First-principles data

* bare Mo(110), ordered monolayer of the thiol C7H8S (R-SH → RS* + ½ H2, R = benzyl), 4.09 molecules per nm², 2 per cell: rev-vdW-DF2 (remark: not checked against measurements) monolayer formation energy per molecule from the uncoated substrate and the vapor (negative values favorable) -2.90 eV, area-normalized reaction energy with respect to the uncoated substrate and the vapor (negative values favorable) -11.8 eV/nm², bare-surface work function Φ$_0$ 4.84 eV
* pristine Ru(0001), ordered monolayer of the carboxylic acid C19H38O2 (R-COOH → RCOO* + ½ H2, R = octadecyl), Γ = 5.29 molecules nm⁻², 1/cell: optB88-vdW on rev-vdW-DF2 geometries (remark: not checked against measurements) monolayer formation energy per molecule from the uncoated substrate and the vapor (negative values favorable) -3.39 eV